A C atom (in a molecule with no bond to the surface; bonded to H, 2 C and Co; one of 5 alike) of intact adsorbed CoCp(CO)2 on (101) surface of α-cristobalite SiO2 with a single-silanol density of 4.9 nm⁻² (0.61 nm⁻² coverage) was studied in r²SCAN+rVV10, where its d(C–H) equals 1.08 angstrom, its shortest C-C bond distance equals 1.41 angstrom, its d_max(C–C) equals 1.44 angstrom, its d(C–Co) equals 2.09 angstrom and its height h above the top non-H atom of the adsorbate-free slab equals 1.7 angstrom.
A C atom (in C10H24MoN3; bonded to 3 H and C; one of 6 alike) of the adsorbed product of the step Si-H* + Mo(NtBu)2(NMe2)2 → Si-Mo(NtBu)2(NMe2)* + HNMe2 on Si(100)-(2×1), with one H on each dimer atom (coverage 0.85 per nm²) was studied in r²SCAN+rVV10 (remark: the product may have lower forms), where its d(C–H) equals 1.09 angstrom, its C-C bond distance equals 1.53 angstrom and its height h above the top non-H atom of the adsorbate-free slab equals 3.7 angstrom.